Calculated properties

With DFT-r2SCAN, we obtain for monoclinic Cu2SiS3 (space group Cc, no. 9) a lattice thermal conductivity κa at 300 K from r2SCAN BTE calculations of 4.90 W/m·K, a BTE-calculated b-direction phonon thermal conductivity κph at 300 K in r2SCAN of 4.23 W/m·K, a c-axis lattice thermal conductivity at 300 K from the Boltzmann transport equation with r2SCAN of 4.70 W/m·K, a Λ50 at 300 K (phonon BTE, r2SCAN) of 122.5 nm, an average LTC at 300 K excluding isotope scattering, from r2SCAN Boltzmann transport calculations of 4.56 W/m·K and a fractional four-phonon contribution to the inverse lifetime of heat-carrying phonons at 300 K from Boltzmann transport theory at the r2SCAN level of 13.2 %. Experimentally, it has a thermal conductivity of 1.2 W/(m K) (low-temperature allotrope, polycrystal, 298 K).
With r2SCAN+U, we obtain for alpha-Cu3V2O8 (space group P-1) a shear modulus μ of 34 GPa and a Young's modulus E of 86 GPa.
Calculations on the SrMgIn2(210) surface (space group Pnma, no. 62) with r2SCAN+rVV10 yield a vacuum work function of 3.5 eV.
With r2SCAN+rVV10, we obtain for AcGaN (space group R-3m) a volume per atom of 21 Å3/atom.
Calculations on the Sc2SnTe4(100) surface (space group C2/m, no. 12) with r2SCAN+rVV10 (remark: may be polar) yield a surface energy per unit area of 0.7 J m⁻².
Calculations on TiIr3Al2 (space group P4/mmm, no. 123) with a learned potential, quasi-harmonic to first order, on a structure that the potential relaxed and DFT didn't yield an αc (300 K, MLIP) of 5.7 ppm/K.
With Boltzmann equation in the hybrid HSE06, we obtain for Na2ZnSiTe4 (space group I-42m, no. 121) a mean frequency-normalised phonon linewidth at 300 K from HSE06 Boltzmann transport of 16.29 %.
Calculations on Mg2HgCdSe4 (space group I-42m) (temperature: 300, mass of: Hg, mass: 63.5) with Boltzmann equation in r2SCAN+rVV10, with Hg's mass set to 63.5 yield an average lattice thermal conductivity at 300 K (BTE, r2SCAN) with the atomic mass of one element changed of 3.18 W/m·K, a phonon thermal conductivity κph in the highest-κ direction at 300 K, from the Boltzmann equation with r2SCAN and a modified mass for one element of 3.51 W/m·K, a r2SCAN BTE phonon thermal conductivity κph in the direction of poorest heat conduction at 300 K, with one element assigned a different mass of 2.53 W/m·K, a κ_lat anisotropy ratio (max/min) at 300 K from the r2SCAN phonon BTE with mass substitution on a single element of 1.39, an isotopically pure average lattice thermal conductivity at 300 K (r2SCAN, BTE, one element's mass changed) of 3.24 W/m·K and a r²SCAN BTE mode-averaged phonon linewidth normalized by frequency at 300 K with mass substitution on one element of 2.10 %.
Calculations on α-molybdenum monoboride with DFT-r2SCAN yield a vF (rms) of 6.32 10⁵ m/s, an a-axis plasma frequency of 5.92 eV, an unscreened plasma frequency along b of 5.92 eV and a c-axis plasma frequency of 4.78 eV.
With DFT-r2SCAN, we obtain for the CaTi(BO3)2(01-12) surface (space group R-3, no. 148) an ionisation energy of 7.7 eV.
Calculations on the Sr2Ta5O9(102) surface (space group P4/mmm, no. 123) with DFT-r2SCAN yield a surface energy per unit area of 1.7 J m⁻².
Calculations on ordered Mg0.25Zn0.75O (space group Cm, no. 8) with Boltzmann equation in r2SCAN+rVV10 yield a proportion of κL due to wave-like phonon tunnelling at 300 K (Boltzmann equation, r2SCAN) of 0.63 %, a lattice thermal conductivity anisotropy ratio κ_max/κ_min at 300 K (BTE, r2SCAN) of 1.23, a r2SCAN BTE phonon thermal conductivity κph in the direction of poorest heat conduction at 300 K of 25.61 W/m·K, an average frequency-normalised phonon linewidth at 300 K (Boltzmann transport, r2SCAN) of 0.88 % and an average lattice thermal conductivity at 300 K from the Boltzmann transport equation with r2SCAN of 27.87 W/m·K.
With perturbation theory (r2SCAN), we obtain for chalcopyrite CuGaTe2 (space group I-42d) (temperature: 600, bands: hse06, carriers: holes, doping: 19) a high-frequency dielectric constant ε∞ used in the AMSET calculation of 11.7.
With Boltzmann equation in r2SCAN, we obtain for calcium gallogermanate (Ca3Ga2Ge4O14) (space group C2, no. 5) a proportion of κL due to wave-like phonon tunnelling at 300 K (Boltzmann equation, r2SCAN) of 53.17 %, a lattice thermal conductivity anisotropy ratio κ_max/κ_min at 300 K (BTE, r2SCAN) of 1.29, a lattice thermal conductivity along the least conductive direction at 300 K (r2SCAN) of 1.23 W/m·K, an average frequency-normalised phonon linewidth at 300 K (Boltzmann transport, r2SCAN) of 5.18 % and an average lattice thermal conductivity at 300 K from the Boltzmann transport equation with r2SCAN of 1.37 W/m·K.
With Boltzmann equation in r2SCAN+U, we obtain for scandium chromite (ScCrO3) (space group Pnma, no. 62) (temperature: 300) an average phonon linewidth-to-frequency ratio at 300 K from the Boltzmann transport equation with r2SCAN+U of 2.25 % and a relative contribution of phonon coherences to the lattice thermal conductivity at 300 K (BTE, r2SCAN+U) of 11.23 %.
With r2SCANh, we obtain for ordered ZnSe0.2S0.8 (space group I-4, no. 82) a theoretical minimum direct band gap of 3.16 eV, a theoretical SOC-corrected band gap of 3.12 eV, a density of 4.40 g cm⁻³ and an energy relative to the most stable decomposition products of 5 meV/atom.